{"compound": "single phosphorus atom substituted into the niobium lattice 4.6 Å beneath the (110) face", "method": "BEEF-vdW on rescaled rev-vdW-DF2 geometries", "remark": "the same calculation in rev-vdW-DF2 missed its lab check on pure metals", "substitution energy of P for Nb (P referenced to gas-phase PH3 minus 3/2 H2, Nb to solid Nb) [eV]": -1.24}